At the r²SCANh level, ZrBe16Ge7Si8P32 in I-4 shows a net moment of 0.00 μB/atom.
According to r2SCAN meta-GGA, the (11-23) surface of LaYO2 in R-3m has a work function of 2.41 eV.
At the r2SCAN meta-GGA level, SrCu2Zn3 in P6/mmm shows a spin polarisation of the current, negative for the minority spin of 0.00 %, a lowest plasma frequency of any direction of 5.87 eV, a highest plasma frequency of any direction of 8.12 eV, a resistivity times mean free path of 9.6 10⁻¹⁶ Ω m², a resistivity times mean free path, along the best axis of 6.9 10⁻¹⁶ Ω m² and a resistivity times mean free path, along the worst axis of 11.9 10⁻¹⁶ Ω m².
According to r²SCAN+U, h-LiMnBO3 has a density of 3.32 g/cm³ and an energy above competing phases of -23 meV/atom.
According to r²SCAN+rVV10, LaGeI in P-3m1 has an exfoliation energy of 13.79 meV/Å².
At the r2SCAN meta-GGA level, La4RuSi5O18 in P1 shows an energy of formation of -3.06 eV/atom.
At the r²SCAN+rVV10 level, the (001) facet of In2GeTe in I-42d shows a surface energy of 0.70 J/m2.
At the r2SCAN meta-GGA level, SmNiSi3 in I4mm shows a shear modulus of 70 GPa and a Young's modulus of 176 GPa.